formula, space group, theory, average electron effective mass [m0]
NaHfPO5, C2/c, DFT (PBEsol), 0.86